Simulation summary

[PBEsol on rescaled r2SCAN geometries] trigonal Ni2Al3 (P-3m1), S at a vacancy trap on the Ni sublattice, Ni vacancy creation plus S insertion beside 7 Al, chemical potentials set by S2 gas and pure nickel (remark: not checked against measurements): dissolution energy neglecting zero-point vibrations = 1.09 eV, ZPE-corrected solution energy (ZPE from r2SCAN) = 1.11 eV
[optB88-vdW on rev-vdW-DF2 geometries] bare Ni(111), ordered monolayer of the phosphonic acid C11H23O3P (R-PO(OH)2 → RPO3H* + ½ H2, R = undec-10-enyl), 3.21 molecules per nm², 1 per cell (remark: not checked against measurements; uncertain by about 0.2 μB): change in the ferromagnetic slab's spin magnetic moment on monolayer formation = 0.3 μB per molecule
[ωB97M-V//ωB97X-D3(BJ)] gas-phase dissociative electron attachment e⁻ + MgCp(vinyl) → MgCp + C2H3⁻ (remark: not checked against measurements): thermochemical threshold at 0 K = 2.49 eV
[r2SCAN] Zr on the Hf sublattice at the (110) twin boundary of monoclinic HfO2, charge number 0, interfacial solute concentration of one atom per 1.15 nm^2 (remark: not checked against measurements): E_seg,min (from a substitutional site in bulk HfO2, negative if bound) = -0.03 eV
[DD-PBE0 on HSE06 geometries] hexagonal GaN, In_{Ga}–Mn_{Ga}, charge +2, spin 1, about C1 symmetry, nucleus: Ga with 4 N at 1.92 to 2.05 Å, 3.21 Å from the atom with the most spin (remark: the isotropic part lacks core polarization): A_iso(⁶⁹Ga) = 23.9 MHz, ⁶⁹Ga anisotropic hyperfine parameter b (A∥ = a + 2b) = 2.02 MHz
[PBEsol at r2SCAN's lattice] monoclinic ZrO2 (P21/c), C_{O}–Ge_{Zr}, net charge -2, oxygen site of coordination number 4, defect symmetry C1: C-Ge bond distance at the defect site = 1.895 Å
[optB88-vdW//rev-vdW-DF2] the reaction Ta(NH3)Cp(CO)* → Ta(NH3)(Cp)* + CO* on N-terminated ε-TaN(10-11) (remark: this method puts whole depositions too far uphill): ΔEr (each adsorbed species calculated separately) = 0.72 eV
[ωB97M-V/SMD//B3LYP-D4 with 12 explicit outer waters plus a DLPNO-CCSD(T) correction found without them] aqueous-phase ligand exchange equilibrium [Ir(H2O)6]³⁺ + C3H4N2 ⇄ [Ir(C3H4N2)(H2O)5]³⁺ + H2O, ligand, in any protonation state: imidazole (remark: the same calculation in ωB97M-V/SMD missed its lab check; the method's mean absolute error on like measurements is 2.3 log units; a structure keeps a stray imaginary mode): log K for binding at 25 °C = 13.4
[PBEsol] cubic zinc-blende AlN with 4.17% of the cations substituted by Ga and 4.17% by La, fully relaxed, single Al44Ga2La2N48 SQS (remark: not checked against measurements): lattice constant a = 4.429 Å
[DD-PBE0 on HSE06 geometries] beta-Si3N4, C_{Si}–Mg_{Si}, charge -1, spin 1/2, about C1 symmetry, nucleus: Si with 4 N at 1.70 to 1.74 Å, 1.7 Å from the atom with the most spin: ∫(ρ↑ − ρ↓) dV over the atom's Voronoi cell = 0.008 electrons
[PBEsol] perovskite BaZrO3 with 1 Bi and 1 Na both substituting for Ba per 8 formula units, most stable of the arrangements considered, mechanically free, symmetry Pm, pseudocubic a, b, c from shortest to longest (remark: the same calculation in r2SCAN+rVV10 missed its lab check; the cell is polar, so this may be a frozen ferroelectric's response; its force constants are noisier than usual): soft TO mode frequency for E ∥ a = 105 1/cm, soft phonon frequency for polarization along b = 38 1/cm, frequency of the soft mode polarized along c = 120 1/cm, soft-mode fraction of the ionic dielectric tensor component ε_ion,aa = 0.14, relative contribution of the soft mode to the lattice dielectric constant along b = 0.28, proportion of the ionic dielectric response along c arising from the soft phonon = 0.11
[optB86b-vdW on r2SCAN geometries] hexagonal MoC (P-6m2), silicon diffusion via vacancies, C sublattice, paired with V_C, rich limits at the elemental references or the onset of spontaneous vacancy formation, other compounds not considered (remark: the same calculation in r2SCAN missed its lab check; diffusion in real samples may be far faster): Q with thermal equilibrium vacancies (Mo-rich limit) = 3.89 eV, Q with thermal equilibrium vacancies (C-rich limit) = 4.34 eV
[r2SCAN] cubic Ga7AlAs8 (F-43m), point defect Y_{Al}, alloy with an ordered atomic arrangement: Q_Bader(Y), q = 0 = 1.78 e
[rev-vdW-DF2//r2SCAN+rVV10] Si(111):OH (1 ML OH on the top Si atoms) after substitution of 0.9 OH nm⁻² by F, periodic surface cell, 1.15 nm² in area (remark: r2SCAN+rVV10 missed its lab check on level shifts): vacuum potential energy step change from the unmodified surface, relative to the deep-slab potential = 0.20 eV
[r2SCAN on HSE06 geometries] wurtzite ZnO, point defect Pb_{Zn}, charge +1, spin 1/2, about C3v symmetry, nucleus: O with 4 Zn at 1.98 to 2.02 Å, 3.16 Å from the atom with the most spin (remark: in a test radical the isotropic part was over 25% off the all-electron value): isotropic ¹⁷O hyperfine constant A_iso = -3.20 MHz, anisotropic part b of the ¹⁷O hyperfine interaction (A∥ = a_iso + 2b) = -2.10 MHz
[r2SCAN] a-InGaZnO (In:Ga:Zn = 3:2:1), Ga atom (bonded to 4 O; 3.15 Å from the defect) at an O vacancy with two H 2.1 and 4.1 Å away (charge +2; as one H on metal and a hydroxyl; the missing O was bonded to 1 In and 2 Ga; the metals nearest to the vacant site are Ga at 2.4 Å, In at 2.5 Å, Ga at 2.6 Å, In at 3.2 Å and In at 3.3 Å) (remark: such values missed their lab check; a learned potential made the glass): gallium-71 quadrupolar coupling C_Q = 26.5 MHz, asymmetry ηQ of the quadrupole coupling tensor = 0.89